r2SCAN meta-GGA gives an O atom (bonded to 4 In; 3.53 Å from the defect) at interstitial H (charge +1; as a hydroxyl; nearest metals In at 2.7 Å, In at 2.7 Å, In at 2.8 Å, In at 2.9 Å and In at 3.0 Å) in amorphous oxide of In and Ga in the atomic ratio 3:1 (remark: not checked against measurements; a learned potential made the glass; includes a lasting rearrangement of the glass; without the cell's charged background, about 0.2 eV higher per unit of positive charge; with the core hole its sign may differ) an initial-state O 1s core-level shift (CLS) from the mean O binding energy in the defect-free film of 0.12 eV and a change in the atom's initial-state O 1s binding energy on introducing the defect of -0.03 eV. r2SCAN meta-GGA gives an O atom (bonded to 2 In and 1 Ga; 2.97 Å from the defect) at interstitial H (charge -1; as H on metal; nearest metals Zn at 1.7 Å, In at 1.9 Å, In at 2.2 Å, In at 2.8 Å and In at 3.2 Å) in non-crystalline In–Ga–Zn oxide with [In]:[Ga]:[Zn] = 3:1:2 (remark: not checked against measurements; a learned potential made the glass; usually not the lowest form at this charge; without the cell's charged background, about 0.2 eV higher per unit of positive charge; with the core hole its sign may differ) an initial-state O 1s core-level shift (CLS) from the mean O binding energy in the defect-free film of 0.04 eV and a change in the atom's initial-state O 1s binding energy on introducing the defect of 0.07 eV. r2SCAN meta-GGA gives an O atom (bonded to 2 In and 1 Ga; 3.67 Å from the defect) at interstitial H (charge -1; as a hydroxyl; nearest metals Ga at 2.6 Å, In at 2.7 Å, In at 2.9 Å, In at 2.9 Å and Ga at 2.9 Å) in amorphous oxide of In and Ga in the atomic ratio 1:1 (remark: not checked against measurements; a learned potential made the glass; metals trap two of the electrons, and in HSE06 such forms are almost never as stable as charge +1; without the cell's charged background, about 0.2 eV higher per unit of positive charge; with the core hole its sign may differ) an initial-state O 1s core-level shift (CLS) from the mean O binding energy in the defect-free film of -0.44 eV and a change in the atom's initial-state O 1s binding energy on introducing the defect of 0.09 eV. r2SCAN meta-GGA gives an O atom (bonded to 4 In; 2.93 Å from the defect) at interstitial H (charge -1; as H on metal; nearest metals In at 1.8 Å, In at 1.9 Å, In at 2.9 Å, In at 3.0 Å and Ga at 3.7 Å) in amorphous In-Ga oxide (In:Ga = 2:1) (remark: not checked against measurements; a learned potential made the glass; usually not the lowest form at this charge; without the cell's charged background, about 0.2 eV higher per unit of positive charge; with the core hole its sign may differ) an initial-state O 1s core-level shift (CLS) from the mean O binding energy in the defect-free film of -0.10 eV and a change in the atom's initial-state O 1s binding energy on introducing the defect of 0.01 eV. r2SCAN meta-GGA gives an O atom (bonded to 2 In and 2 Zn; to 2 In and 1 Zn without the defect; 2.75 Å from the defect) at an O vacancy holding two H (charge 0; as two H on metals; the missing O was bonded to 1 In, 1 Ga and 2 Zn; nearest metals In at 2.1 Å, Zn at 2.1 Å, Zn at 2.1 Å, Ga at 2.5 Å and Zn at 3.4 Å) in amorphous In-Ga-Zn oxide (In:Ga:Zn = 1:1:2) (remark: not checked against measurements; a learned potential made the glass; with the core hole its sign may differ) an initial-state O 1s core-level shift (CLS) from the mean O binding energy in the defect-free film of 0.11 eV and a change in the atom's initial-state O 1s binding energy on introducing the defect of 0.25 eV. r2SCAN meta-GGA gives an O atom (bonded to 3 Ga; 3.68 Å from the defect) at an O vacancy holding one H (charge +1; as H on metal; the missing O was bonded to 3 Ga; nearest metals Ga at 1.7 Å, Ga at 2.1 Å, Ga at 2.2 Å, Ga at 3.4 Å and Ga at 3.6 Å) in amorphous oxide of In and Ga in the atomic ratio 1:5 (remark: not checked against measurements; a learned potential made the glass; the structure isn't a minimum in HSE06; without the cell's charged background, about 0.2 eV higher per unit of positive charge; with the core hole its sign may differ) an initial-state O 1s core-level shift (CLS) from the mean O binding energy in the defect-free film of -0.50 eV and a change in the atom's initial-state O 1s binding energy on introducing the defect of -0.01 eV. r2SCAN meta-GGA predicts that an O atom (bonded to 2 In and 2 Zn; 3.88 Å from the defect) at an O vacancy with one H 4.0 Å away (charge -1; as H on metal; the missing O was bonded to 4 Zn; the metals nearest to the vacant site are In at 1.9 Å, Zn at 2.0 Å, Zn at 2.0 Å, Zn at 2.0 Å and In at 3.2 Å) in amorphous oxide of In and Zn in the atomic ratio 1:5 (remark: not checked against measurements; a learned potential made the glass; it may ionize in a larger cell; metals trap two of the electrons, and in HSE06 such forms are almost never as stable as charge +1; without the cell's charged background, about 0.2 eV higher per unit of positive charge; with the core hole its sign may differ) has an initial-state O 1s core-level shift (CLS) from the mean O binding energy in the defect-free film of 0.32 eV and a change in the atom's initial-state O 1s binding energy on introducing the defect of -0.21 eV. r2SCAN meta-GGA gives an O atom (bonded to 1 In, 1 Ga and 1 Zn; 3.41 Å from the defect) at an O vacancy holding one H (charge +1; as H on metal; the missing O was bonded to 1 In, 1 Ga and 1 Zn; nearest metals Ga at 2.1 Å, Zn at 2.1 Å, In at 2.7 Å, Ga at 2.7 Å and Zn at 3.1 Å) in non-crystalline In–Ga–Zn oxide with [In]:[Ga]:[Zn] = 1:4:1 (remark: not checked against measurements; a learned potential made the glass; without the cell's charged background, about 0.2 eV higher per unit of positive charge; with the core hole its sign may differ) an initial-state O 1s core-level shift (CLS) from the mean O binding energy in the defect-free film of -0.27 eV and a change in the atom's initial-state O 1s binding energy on introducing the defect of 0.00 eV. r2SCAN meta-GGA gives an O atom (bonded to 2 In, 1 Ga and 1 Zn; to 1 In, 1 Ga and 1 Zn without the defect; 3.93 Å from the defect) at an O vacancy with one H 2.3 Å away (charge -1; as H on metal; the missing O was bonded to 2 In and 2 Ga; the metals nearest to the vacant site are In at 1.8 Å, Ga at 2.2 Å, In at 2.4 Å, Ga at 2.4 Å and In at 2.8 Å) in non-crystalline In–Ga–Zn oxide with [In]:[Ga]:[Zn] = 3:2:1 (remark: not checked against measurements; a learned potential made the glass; metals trap two of the electrons, and in HSE06 such forms are almost never as stable as charge +1; without the cell's charged background, about 0.2 eV higher per unit of positive charge; with the core hole its sign may differ) an initial-state O 1s core-level shift (CLS) from the mean O binding energy in the defect-free film of 0.76 eV and a change in the atom's initial-state O 1s binding energy on introducing the defect of 0.37 eV. r2SCAN meta-GGA predicts that an O atom (of a hydroxyl; neighbours Ga at 1.88 Å (which has 4 O), Ga at 1.95 Å (5 O); H at 1.011 Å; 1.01 Å from the defect) at interstitial H (charge +1; as a hydroxyl; nearest metals Ga at 2.3 Å, Ga at 2.5 Å, Ga at 2.5 Å, Ga at 2.9 Å and Zn at 3.0 Å) in non-crystalline In–Ga–Zn oxide with [In]:[Ga]:[Zn] = 2:3:1 (remark: not checked against measurements; a learned potential made the glass; includes a lasting rearrangement of the glass; without the cell's charged background, about 0.2 eV higher per unit of positive charge; with the core hole its sign may differ) has an initial-state O 1s core-level shift (CLS) from the mean O binding energy in the defect-free film of 0.46 eV and a change in the atom's initial-state O 1s binding energy on introducing the defect of 0.82 eV. r2SCAN meta-GGA predicts that an O atom (bonded to 2 In and 2 Zn; 3.59 Å from the defect) at an O vacancy (charge +2; the missing O was bonded to 3 Zn; nearest metals Zn at 2.1 Å, Zn at 2.2 Å, Zn at 2.8 Å, Zn at 2.8 Å and Zn at 3.2 Å) in amorphous In-Zn oxide (In:Zn = 1:2) (remark: not checked against measurements; a learned potential made the glass; without the cell's charged background, about 0.2 eV higher per unit of positive charge; with the core hole its sign may differ) has an initial-state O 1s core-level shift (CLS) from the mean O binding energy in the defect-free film of 0.46 eV and a change in the atom's initial-state O 1s binding energy on introducing the defect of 0.12 eV. r2SCAN meta-GGA predicts that an O atom (bonded to 2 Ga and 1 Zn; 2.77 Å from the defect) at an O vacancy holding two H (charge 0; as two H on metals; the missing O was bonded to 2 Ga and 1 Zn; nearest metals Ga at 1.8 Å, Zn at 2.0 Å, Zn at 3.0 Å, Zn at 3.1 Å and Ga at 3.2 Å) in amorphous Ga-Zn oxide (Ga:Zn = 1:1) (remark: not checked against measurements; a learned potential made the glass; includes a lasting rearrangement of the glass; with the core hole its sign may differ) has an initial-state O 1s core-level shift (CLS) from the mean O binding energy in the defect-free film of -0.18 eV and a change in the atom's initial-state O 1s binding energy on introducing the defect of -0.10 eV. r2SCAN meta-GGA gives an O atom (bonded to 4 In; 3.12 Å from the defect) at interstitial H (charge +1; as a hydroxyl; nearest metals In at 2.4 Å, In at 2.4 Å, In at 2.5 Å, In at 2.7 Å and In at 3.5 Å) in a-In$_2$O$_3$ (remark: not checked against measurements; a learned potential made the glass; the structure isn't a minimum in HSE06; without the cell's charged background, about 0.2 eV higher per unit of positive charge; with the core hole its sign may differ) an initial-state O 1s core-level shift (CLS) from the mean O binding energy in the defect-free film of 0.06 eV and a change in the atom's initial-state O 1s binding energy on introducing the defect of 0.34 eV. r2SCAN meta-GGA gives an O atom (bonded to 2 Ga and 1 Zn; 3.93 Å from the defect) at interstitial H (charge -1; as H on metal; nearest metals Zn at 1.7 Å, Zn at 1.9 Å, Zn at 2.5 Å, Zn at 2.8 Å and Zn at 3.1 Å) in non-crystalline In–Ga–Zn oxide with [In]:[Ga]:[Zn] = 2:1:3 (remark: not checked against measurements; a learned potential made the glass; usually not the lowest form at this charge; includes a lasting rearrangement of the glass; without the cell's charged background, about 0.2 eV higher per unit of positive charge; with the core hole its sign may differ) an initial-state O 1s core-level shift (CLS) from the mean O binding energy in the defect-free film of 0.34 eV and a change in the atom's initial-state O 1s binding energy on introducing the defect of 0.01 eV. r2SCAN meta-GGA predicts that an O atom (bonded to 4 In; 3.09 Å from the defect) at an O vacancy holding one H (charge +1; as H on metal; the missing O was bonded to 3 In and 1 Zn; nearest metals In at 2.1 Å, In at 2.2 Å, In at 2.6 Å, Zn at 3.3 Å and In at 3.4 Å) in amorphous In-Zn oxide (In:Zn = 5:1) (remark: not checked against measurements; a learned potential made the glass; without the cell's charged background, about 0.2 eV higher per unit of positive charge; with the core hole its sign may differ) has an initial-state O 1s core-level shift (CLS) from the mean O binding energy in the defect-free film of -0.17 eV and a change in the atom's initial-state O 1s binding energy on introducing the defect of 0.08 eV. r2SCAN meta-GGA gives an O atom (bonded to 1 In, 1 Ga and 2 Zn; 2.89 Å from the defect) at an O vacancy (charge +2; the missing O was bonded to 1 In, 1 Ga and 1 Zn; nearest metals Zn at 1.9 Å, In at 2.2 Å, Zn at 2.5 Å, Ga at 3.1 Å and Zn at 3.4 Å) in amorphous InGaZnO$_4$ generated with a cooling rate of 270 K/ps (remark: not checked against measurements; a learned potential made the glass; includes a lasting rearrangement of the glass; without the cell's charged background, about 0.2 eV higher per unit of positive charge; with the core hole its sign may differ) an initial-state O 1s core-level shift (CLS) from the mean O binding energy in the defect-free film of 0.50 eV and a change in the atom's initial-state O 1s binding energy on introducing the defect of 0.31 eV. r2SCAN meta-GGA predicts that an O atom (bonded to 1 In and 2 Ga; 2.92 Å from the defect) at an O vacancy (charge +2; the missing O was bonded to 2 In and 2 Ga; nearest metals Ga at 2.3 Å, In at 2.4 Å, Ga at 2.4 Å, In at 2.4 Å and Ga at 3.3 Å) in amorphous oxide of In and Ga in the atomic ratio 1:2 (remark: not checked against measurements; a learned potential made the glass; without the cell's charged background, about 0.2 eV higher per unit of positive charge; with the core hole its sign may differ) has an initial-state O 1s core-level shift (CLS) from the mean O binding energy in the defect-free film of 0.05 eV and a change in the atom's initial-state O 1s binding energy on introducing the defect of 0.29 eV. r2SCAN meta-GGA gives an O atom (bonded to 2 Ga and 1 Zn; 3.31 Å from the defect) at an O vacancy holding one H (charge +1; as H on metal; the missing O was bonded to 2 Ga and 1 Zn; nearest metals Ga at 1.6 Å, Zn at 2.3 Å, Ga at 2.8 Å, Ga at 2.8 Å and Ga at 3.2 Å) in amorphous oxide of Ga and Zn in the atomic ratio 5:1 (remark: not checked against measurements; a learned potential made the glass; without the cell's charged background, about 0.2 eV higher per unit of positive charge; with the core hole its sign may differ) an initial-state O 1s core-level shift (CLS) from the mean O binding energy in the defect-free film of 0.11 eV and a change in the atom's initial-state O 1s binding energy on introducing the defect of 0.22 eV. r2SCAN meta-GGA predicts that an O atom (bonded to 2 In and 2 Zn; 2.83 Å from the defect) at an O vacancy holding two H (charge 0; as two H on metals; the missing O was bonded to 4 In; nearest metals In at 2.1 Å, In at 2.3 Å, In at 2.4 Å, In at 2.8 Å and Zn at 3.7 Å) in amorphous oxide of In and Zn in the atomic ratio 2:1 (remark: not checked against measurements; a learned potential made the glass; with the core hole its sign may differ) has an initial-state O 1s core-level shift (CLS) from the mean O binding energy in the defect-free film of 0.01 eV and a change in the atom's initial-state O 1s binding energy on introducing the defect of 0.22 eV. r2SCAN meta-GGA predicts that an O atom (bonded to 2 In and 2 Zn; 3.56 Å from the defect) at interstitial H (charge +1; as a hydroxyl; nearest metals Ga at 2.4 Å, In at 2.6 Å, Zn at 2.9 Å, In at 3.1 Å and In at 3.2 Å) in non-crystalline In–Ga–Zn oxide with [In]:[Ga]:[Zn] = 5:1:6 (remark: not checked against measurements; a learned potential made the glass; without the cell's charged background, about 0.2 eV higher per unit of positive charge; with the core hole its sign may differ) has an initial-state O 1s core-level shift (CLS) from the mean O binding energy in the defect-free film of 0.21 eV and a change in the atom's initial-state O 1s binding energy on introducing the defect of -0.03 eV. r2SCAN meta-GGA gives an O atom (neighbours Ga at 1.85 Å (which has 4 O), Zn at 1.87 Å (3 O), Zn at 1.96 Å (4 O); 2.86 Å from the defect) at an O vacancy holding one H (charge +1; as H on metal; the missing O was bonded to 2 Ga and 1 Zn; nearest metals Ga at 2.1 Å, Zn at 2.4 Å, Ga at 2.5 Å, Ga at 2.6 Å and Zn at 3.2 Å) in amorphous oxide of Ga and Zn in the atomic ratio 2:1 (remark: not checked against measurements; a learned potential made the glass; without the cell's charged background, about 0.2 eV higher per unit of positive charge; with the core hole its sign may differ) an initial-state O 1s core-level shift (CLS) from the mean O binding energy in the defect-free film of 0.10 eV and a change in the atom's initial-state O 1s binding energy on introducing the defect of 0.61 eV. r2SCAN meta-GGA gives an O atom (of a hydroxyl; neighbours In at 2.12 Å (which has 5 O), In at 2.25 Å (6 O), In at 2.44 Å (6 O); H at 1.042 Å; 1.04 Å from the defect) at interstitial H (charge +1; as a hydroxyl; nearest metals In at 2.6 Å, In at 2.6 Å, In at 2.7 Å, In at 2.7 Å and In at 2.8 Å) in non-crystalline In–Ga–Zn oxide with [In]:[Ga]:[Zn] = 5:1:3 (remark: not checked against measurements; a learned potential made the glass; without the cell's charged background, about 0.2 eV higher per unit of positive charge; with the core hole its sign may differ) an initial-state O 1s core-level shift (CLS) from the mean O binding energy in the defect-free film of 0.64 eV and a change in the atom's initial-state O 1s binding energy on introducing the defect of 0.78 eV. r2SCAN meta-GGA predicts that an O atom (bonded to 1 Ga and 3 Zn; 2.69 Å from the defect) at interstitial H (charge -1; as a hydroxyl; nearest metals Ga at 2.5 Å, Zn at 2.5 Å, Zn at 2.6 Å, Ga at 2.7 Å and In at 2.9 Å) in non-crystalline In–Ga–Zn oxide with [In]:[Ga]:[Zn] = 1:3:2 (remark: not checked against measurements; a learned potential made the glass; metals trap two of the electrons, and in HSE06 such forms are almost never as stable as charge +1; includes a lasting rearrangement of the glass; without the cell's charged background, about 0.2 eV higher per unit of positive charge; with the core hole its sign may differ) has an initial-state O 1s core-level shift (CLS) from the mean O binding energy in the defect-free film of -0.67 eV and a change in the atom's initial-state O 1s binding energy on introducing the defect of -0.31 eV. r2SCAN meta-GGA predicts that an O atom (bonded to 1 In, 1 Ga and 2 Zn; 3.10 Å from the defect) at an O vacancy (charge +2; the missing O was bonded to 1 In, 2 Ga and 1 Zn; nearest metals Ga at 2.1 Å, Ga at 2.3 Å, In at 2.7 Å, Ga at 3.0 Å and Zn at 3.0 Å) in non-crystalline In–Ga–Zn oxide with [In]:[Ga]:[Zn] = 2:1:1 (remark: not checked against measurements; a learned potential made the glass; includes a lasting rearrangement of the glass; without the cell's charged background, about 0.2 eV higher per unit of positive charge; with the core hole its sign may differ) has an initial-state O 1s core-level shift (CLS) from the mean O binding energy in the defect-free film of 0.24 eV and a change in the atom's initial-state O 1s binding energy on introducing the defect of 0.33 eV.